When ThGe (Fm-3m) is calculated with r²SCAN (remark: metallic, and in good metals electrons carry most of the heat), the Pugh's ratio B/G is 1.88, the longitudinal speed of sound is 4.16 km/s, the S-wave velocity V<sub>S</sub> is 2.32 km/s, the mean sound speed is 2.58 km/s, the T<sub>D</sub> is 252 K and the κ<sub>min</sub> is 0.53 W m-1 K-1.